Calculated properties

crystal & space group & functional & mean atomic volume [Å^3/atom] \\
\hline
Mg$_{6}$Pt$_{2}$Au & No. 164 & r2SCAN & 18 \\
Zr$_{6}$Ga$_{2}$Al & No. 189 & r2SCAN & 21 \\
Na$_{4}$CdUO$_{6}$ & No. 12 & r2SCAN & 13 \\
Y$_{2}$Pt$_{2}$Ga & No. 15 & r2SCAN & 21 \\
Sc$_{8}$MgIr$_{2}$ & No. 12 & r2SCAN & 22 \\
GeV$_{4}$Se$_{4}$S$_{4}$ & No. 216 & r2SCAN & 20 \\
BiAs3Se6 & P21/m & r2SCAN+rVV10 & 26 \\
BiPd$_{6}$O$_{8}$ & No. 225 & r2SCAN & 15 \\
PuHI & P4/nmm & r2SCAN+rVV10 & 22 \\
Y8Ru3Pt2 & Cmmm & r2SCAN & 24 \\
HfNbMo$_{6}$ & No. 38 & r2SCAN & 16 \\
Y$_{6}$CP$_{2}$Te$_{3}$ & No. 12 & r2SCAN & 25 \\
Eu2Mo2O7 & R-3m & r2SCAN+U & 13 \\
Pd$_{13}$Cu$_{2}$ & No. 2 & r2SCAN & 15 \\
CsHB$_{2}$P$_{2}$O$_{9}$ & No. 14 & r2SCAN & 13 \\
Ba$_{4}$BiSn$_{3}$O$_{12}$ & No. 229 & r2SCAN & 15 \\
Cs$_{2}$KCuCl$_{6}$ & No. 225 & r2SCAN+rVV10 & 29 \\
CsRb4F5 & C2/m & r2SCAN & 23 \\
CuPd$_{2}$Te$_{6}$ & No. 162 & r2SCAN+rVV10 & 24 \\
Sc$_{3}$Pd$_{2}$CuIn$_{3}$ & No. 189 & r2SCAN & 19 \\
C$_{19}$H$_{19}$NO & No. 9 & r2SCAN+rVV10 & 9 \\
CaZn$_{6}$Si$_{2}$ & No. 123 & r2SCAN & 16 \\
Ba$_{2}$MgIn$_{3}$Sn$_{4}$ & No. 115 & r2SCAN & 31 \\
NbSb & P213 & r2SCAN & 20 \\